tetragonal YCrO4 (I4_122, No. 98) | r2SCAN+U | average electron effective mass: 4.20 m₀
tetragonal Co4Pt5 (I4/mmm, No. 139) | DFT (r2SCAN) | abs(m_spin) on Co (SOC): 2.16 μB | abs(m_spin) on Pt (SOC): 0.28 μB | total spin moment M_spin with spin–orbit coupling (SOC): 9.50 μB per formula unit